{"formula": "H8Si9C4O15F6", "sg": "P1, no. 1", "xc": "r²SCAN", "theoretical density [g/cm3]": 1.81, "signed distance to the hull of all other phases (positive above) [meV per atom]": 25, "E_coh [eV/atom]": 5.57}
{"formula": "ReTcO", "sg": "P6_3mc, no. 186", "xc": "r²SCAN", "theoretical density [g/cm3]": 13.10, "E_coh [eV/atom]": 6.13, "total density of states (TDOS) at E_F [per eV per atom]": 0.251}
{"formula": "Sr2RuMoO8", "sg": "I-4, no. 82", "xc": "r²SCAN", "theoretical density [g/cm3]": 4.74, "signed distance to the hull of all other phases (positive above) [meV per atom]": 0, "E_coh [eV/atom]": 5.48}
{"formula": "CsHf6Zr3N12", "sg": "P31m", "xc": "r²SCAN", "theoretical density [g/cm3]": 7.70, "E_coh [eV/atom]": 6.88, "total density of states (TDOS) at E_F [per eV per atom]": 0.212}